Simulation summary

Hf<sub>2</sub>SnV<sub>2</sub>Se<sub>10</sub> [P-3m1, #164] / DFT (LDA) / heat of formation: -0.8 eV atom⁻¹
CaAs<sub>2</sub>O<sub>4</sub> [I4/mmm, #139] / SevenNet-0 (machine-learned potential) / heat of formation: -1.6 eV atom⁻¹
Cd<sub>4</sub>Zn<sub>4</sub>Se<sub>7</sub>Te [Pmm2, #25] / DFT (r2SCAN) (remark: doubtful: it includes the strain energy of another functional's geometry) / heat of formation: -0.7 eV atom⁻¹
Ti6Ga2N [Fm-3m] / DFT (PBEsol) / heat of formation: -0.8 eV atom⁻¹
Mg<sub>4</sub>PdZn<sub>2</sub> [R-3m, #166] / r²SCAN+SOC (remark: doubtful: it includes the strain energy of another functional's geometry) / heat of formation: -0.2 eV atom⁻¹
Pd<sub>5</sub>RhCo<sub>10</sub> [C222, #21] / PET-OMat-S (machine-learned potential) / heat of formation: 0.1 eV atom⁻¹
ZrNbFe<sub>2</sub>Ir<sub>2</sub>Ga<sub>2</sub> [P-4m2, #115] / DFT (r2SCAN) / heat of formation: -0.4 eV atom⁻¹
W<sub>2</sub>CoPd<sub>4</sub>Cu [P4/mmm, #123] / DFT (r2SCAN) / heat of formation: 0.3 eV atom⁻¹
ZrTaCoNi3 [Cc] / DFT (r2SCAN) / heat of formation: -0.2 eV atom⁻¹
TiIrGe [P-6m2, #187] / LAK (remark: doubtful: it includes the strain energy of another functional's geometry) / heat of formation: -0.7 eV atom⁻¹
MnWB [P4/mbm, #127] / DFT (r2SCAN) (remark: doubtful) / heat of formation: -0.2 eV atom⁻¹
HfZrW<sub>2</sub>C<sub>4</sub> [P2/m, #10] / hybrid DFT (HSE06) / heat of formation: -0.5 eV atom⁻¹
Au4Cu3Zn [I4/mmm] / MS-B86bl / heat of formation: -0.1 eV atom⁻¹
Rb<sub>4</sub>HfSe<sub>4</sub> [I-42m, #121] / MS-PBEl (remark: doubtful: it includes the strain energy of another functional's geometry) / heat of formation: -1.3 eV atom⁻¹
UCo2Ni2Sn [Imm2] / MACE-MPA-0 (machine-learned potential) / heat of formation: -0.1 eV atom⁻¹
Ir<sub>2</sub>PtNi [P4/mmm, #123] / mBEEF / heat of formation: 0.1 eV atom⁻¹
IrSnS<sub>4</sub> [P2/m, #10] / HSE06+D3(BJ) / heat of formation: -0.6 eV atom⁻¹
Co<sub>3</sub>Ru<sub>2</sub>Si<sub>5</sub> [C2/m, #12] / DFT (r2SCAN) / heat of formation: -0.4 eV atom⁻¹
Y<sub>3</sub>IrCuNiAl<sub>3</sub> [P-62c, #190] / SevenNet-0 (machine-learned potential) / heat of formation: -0.7 eV atom⁻¹
NbCoCu<sub>4</sub> [F-43m, #216] / RPA@r²SCAN (remark: doubtful: it includes the strain energy of another functional's geometry) / heat of formation: 0.1 eV atom⁻¹
Cd<sub>2</sub>STe [R3m, #160], R3m configuration, 12% heteroatomic pairs / DFT (PBEsol) (remark: doubtful: it includes the strain energy of another functional's geometry) / heat of formation: -0.4 eV atom⁻¹
YCuSnS3 [P21/m, No. 11] / PET-MAD-S 1.6 (machine-learned potential) / heat of formation: -1.2 eV atom⁻¹
FeSn<sub>2</sub>C<sub>6</sub>P<sub>6</sub> [P-31m, #162] / DFT (LDA) (remark: doubtful: it includes the strain energy of another functional's geometry) / heat of formation: 1.2 eV atom⁻¹
Au<sub>2</sub>AsPS<sub>8</sub> [P-4, #81] / TM / heat of formation: 0.0 eV atom⁻¹